First-principles data

ordered Si₀.₅Sn₀.₅ (R3m)
functional: DFT (PBEsol)
remark: doubtful
density of states within about 0.2 eV of the Fermi energy: 0.102 states/eV per atom

N2 Nb1 Zr1 (P4/mmm)
functional: rVV10
density of states within about 0.2 eV of the Fermi energy: 0.477 states/eV per atom
mean Fermi speed: 7.865 10⁵ m/s

Au1 Cu1 Sn2 (P3̄m1), biaxially strained by +0.8% in the (0001) plane
functional: DFT-LDA
density of states within about 0.2 eV of the Fermi energy: 0.311 states/eV per atom
mean Fermi speed: 11.69 10⁵ m/s
E_strain: 1.470 meV atom⁻¹
avg. in-plane stress (+ = tension): 1.392 GPa

C1 Sn1 (R3̄m)
functional: rSCAN
density of states within about 0.2 eV of the Fermi energy: 0.113 states/eV per atom

sudburyite (PdSb) (P6₃/mmc), same cell size and shape as TiSb
functional: DFT (PBEsol)
density of states within about 0.2 eV of the Fermi energy: 0.464 states/eV per atom
mean Fermi speed: 8.187 10⁵ m/s

Co3 Ir1 (P6̄m2)
functional: DFT (PBE)
density of states within about 0.2 eV of the Fermi energy: 1.211 states/eV per atom
mean Fermi speed: 2.673 10⁵ m/s
spin polarization near EF: -4.40 %
largest local magnetic moment (spin contribution): 1.735 Bohr magnetons

ordered Hf₀.₂₅Ti₀.₇₅Si (Pm), +2% biaxial strain in (001), no Poisson relaxation
functional: r2SCAN meta-GGA
density of states within about 0.2 eV of the Fermi energy: 0.272 states/eV per atom

MnFePtNi (Pmmm), +2% biaxial strain in the (100) plane, other dimensions held
functional: revPBE
remark: not the ground state
density of states within about 0.2 eV of the Fermi energy: 1.091 states/eV per atom
spin polarization near EF: -22.13 %
largest local magnetic moment (spin contribution): 3.229 Bohr magnetons

N5 Ru3 Zr2 (R3̄m)
functional: revPBE
density of states within about 0.2 eV of the Fermi energy: 0.377 states/eV per atom

N4 Nb1 Ta1 V2 (Pmm2), +3% biaxial strain in (001), no Poisson relaxation
functional: DFT (PBEsol)
remark: doubtful
density of states within about 0.2 eV of the Fermi energy: 0.107 states/eV per atom

Al2 N1 P1 (P4̄m2)
functional: r2SCAN+SOC
density of states within about 0.2 eV of the Fermi energy: 0.057 states/eV per atom

C3 Nb2 Ti1 (Immm)
functional: PBE+rVV10L
density of states within about 0.2 eV of the Fermi energy: 0.331 states/eV per atom